First-principles data

Task: estimate the BLYP+D3 result for ordered In₀.₈Al₀.₂As (R3m).
Answer: volume 28.7 Å³/atom